With DD-PBE0 on HSE06 geometries, we obtain for a lithium atom occupying a zinc lattice site paired with a copper atom occupying a zinc lattice site in wurtzite ZnO (charge 0, spin 1, about Cs symmetry, nucleus: Cu with 4 O at 1.85 to 1.92 Å, part of the defect and with the most spin) (remark: transition-metal guests' couplings missed their lab check; much of the isotropic part may be the PAW potential's error; the orbital term is left out, and may be large) an isotropic ⁶³Cu hyperfine coupling a of -266 MHz.